When the V_Ag[0] defect (site 1 of 2) in MgAg₂MnO₄ (P2/m, monoclinic) (32-atom supercell) is calculated with TASK, the theoretical widest gap near the Fermi level is 0.404 eV and the theoretical gap between filled and empty levels is 0.000 eV.
We ran r2SCAN on RuCo2Ni (R3m) (remark: doubtful) and found that its formation energy is 0.1 eV/atom.
When the C_N defect in Ti₂InN (R3m, rhombohedral) (substitution level 1/7) is calculated with r2SCAN (remark: doubtful: the average over energy may be far from the value at the Fermi level itself, and can even change the other way), the density of states within about 0.4 eV of the Fermi level is 0.502 states/eV per atom.
We ran LDA on the Al_Nb defect in 2H-NbSe₂ (substitution level 1/8) (remark: doubtful: it includes the strain energy of another functional's geometry) and found that its substitution energy is 2.5 eV.
We ran rVV10 on Nb₂S₉ (P1̄, triclinic) and found that its bulk modulus is 24 GPa.
When Ga substituting for Al in WFe4Al (F-43m) (1 in 4) is calculated with PBEsol+DMFT, the largest lasting moment of a d shell in the paramagnet is 0.894 μB and the largest instantaneous moment of a d shell is 1.985 μB.
We ran r2SCAN on the Ca₇Pd₂Au₂ (0 1 0) surface (Imm2, orthorhombic) (22.9-Å-thick slab) and found that its work function is 3.1 eV.
We ran r2SCAN on the V_Sn[0] defect in a sheet of Sn₂HfF₈ (33-atom supercell) and found that its electron affinity is 2.9 eV.
When the U₂Pt₂In (1 0 0) surface (P4₂/mnm, tetragonal) (7.4-Å-thick slab) is calculated with LDA, the work function is 3.6 eV.
We ran PBEsol on Cm₃CdO₄ (Pm3̄m, cubic) (remark: not the ground state) and found that its formation energy is -2.3 eV/atom.
We ran PBEsol on Sc₆SiTe₅ (C2/m, monoclinic) and found that its lowest optical phonon at the zone centre (negative if imaginary) is 59.41 cm⁻¹.
We ran r2SCAN+D3(BJ)-ATM on Te substituting for S (next to 1 As and 3 Bi) in Bi3AsS6 (Cmc21) (1 in 24) and found that its substitution energy is 0.5 eV.